1. short-circuited Ru(0001)/Pca2_1-Hf₀.₅Zr₀.₅O₂(111)/Ru(0001) heterostructure, 6 cation planes thick, ordered alloy, hcp Ru strained to fit the film, abrupt single-domain model, polarization counted from cubic fluorite, with 1 O removed for each outermost cation at its top interface: PBEsol on r²SCAN+rVV10 geometries (remark: not checked against measurements) average electron barrier of the two contacts, poled up minus poled down -0.16 eV, energy difference between polarization states (up minus down) 0.24 J m⁻²